Task: estimate the DFT-PBEsol result for intermetallic Sc2FeCo3 (No. 166) (ε_biax = +1.6% in the (0001) plane).
Answer: DOS within ~0.2 eV of EF 1.122 states/eV per atom, near-EF spin polarization -22.82 %, highest spin moment of any atom 2.024 μB, magnetocrystalline anisotropy per atom (positive favours an easy axis over an easy plane) -0.081 meV/atom, MAE per unit volume (positive for easy-axis anisotropy) -0.976 MJ/m³ and orbital magnetic moment μL of the most magnetic species 0.041 μB

Task: estimate the DFT-HSE06 result for barium bismuth oxide (Ba6Bi3O2) (No. 139).
Answer: cell volume per atom 36.8 A^3/atom

Task: estimate the DFT (LDA) result for Zr6GeSb2 (P-62m) (P-62m order with 50% unlike pairs).
Answer: DOS within ~0.4 eV of EF 0.640 states/eV per atom

Q: What does DFT-HSE06 give for intermetallic CoNi2Pd3 (No. 155)?
A: The DOS within ~0.2 eV of EF is 0.460 states/eV per atom, the near-EF spin polarization is -48.98 % and the highest spin moment of any atom is 2.525 μB.